arsenic at the coincidence-lattice interface of copper (111) with the nitrogen-terminated (111) face of TiN, most stable site, one solute atom per 0.66 nm², matched at 4:3 surface cells, rotated by 30°, TiN strained by -2.4% and -2.4% | r2SCAN (remark: an idealized interface, with no sites tried inside the TiN) | nearest Cu neighbor distance of the As solute 2.44 Å | q$_{Bader}$ of the As solute -0.36 e | Voronoi volume of the As solute 11.8 Å3